Calculated properties

Q: What does r²SCAN+rVV10 give for Sb substituting for Se (next to 2 Sn and 1 Ta) in TaSnS2Se2 [Pm] (1 in 8)?
A: The electronic density of states near the Fermi level (within about 0.4 eV) is 0.250 states/eV per atom.

Task: estimate the DFT (r2SCAN) result for a phosphorus dopant on a germanium site (P_{Ge}) (site 1 of 3) in Ge1 Sn1 [P3m1] (1/12 substitution).
Answer: electronic density of states near the Fermi level (within about 0.4 eV) 0.172 states/eV per atom

Q: What does DFT-PBE give for a neutral niobium vacancy defect (Vac_{Nb}) in Nb3 Rh1 [Pm3̄n] (32-site supercell)?
A: The electronic density of states near the Fermi level (within about 0.4 eV) is 0.970 states/eV per atom.

Task: estimate the DFT-PBEsol result for a neutral oxygen vacancy defect (Va_{O}) (site 2 of 3) in Nb1 O8 V3 [Cmmm] (24-site supercell).
Answer: electronic density of states near the Fermi level (within about 0.4 eV) 0.485 states/eV per atom, spin polarization near EF 57.11 %, total magnetic moment per cell 8.771 μB and largest local magnetic moment (spin contribution) 1.161 μB

Task: estimate the DFT (LDA) result for Mo3 S8 Ta1 [Pmm2].
Answer: electronic density of states near the Fermi level (within about 0.4 eV) 0.226 states/eV per atom

Task: estimate the DFT-PBEsol result for an antimony dopant on a tantalum site (Sb_{Ta}) in a sheet of Se4 Ta1 W1 (25% Sb substitution) (remark: doubtful: the average over energy may be far from the value at the Fermi level itself, and can even change the other way).
Answer: electronic density of states near the Fermi level (within about 0.4 eV) 0.300 states/eV per atom

Q: What does GFN1-xTB (tight binding) give for a neutral selenium vacancy defect (Vac_{Se}) (site 1 of 3) in Nb1 S1 Se3 W1 [P3m1] (24-site supercell) (remark: doubtful: it relaxed to a cell whose proportions differ from the given one's by over 8%)?
A: The electronic density of states near the Fermi level (within about 0.4 eV) is 0.510 states/eV per atom.

Q: What does MS2 give for a silicon dopant on a germanium site (Si_{Ge}) (4-fold site) in Ge3 Ir1 La1 [I4mm] (6.67% Si substitution)?
A: The electronic density of states near the Fermi level (within about 0.4 eV) is 0.303 states/eV per atom.